First-principles data

Calculations on melt-quenched amorphous Zr67Ni26Al7 with r2SCAN (remark: a learned potential made the glass; this method failed its lab check) yield a thermal conductivity κ at 100 K of 1.93 W m-1 K-1, a thermal conductivity κ at 150 K of 2.70 W m-1 K-1, a thermal conductivity κ at 200 K of 3.45 W m-1 K-1, a thermal conductivity κ at 250 K of 4.18 W m-1 K-1, a thermal conductivity κ at 400 K of 6.44 W m-1 K-1 and a thermal conductivity κ at 500 K of 8.00 W m-1 K-1.
Calculations on glassy (ZnO)0.552(SnO2)0.406(Ga2O3)0.042 with r2SCAN with HSE06's shift (remark: a learned potential made the glass) yield a refractive index at 633 nm of 2.057.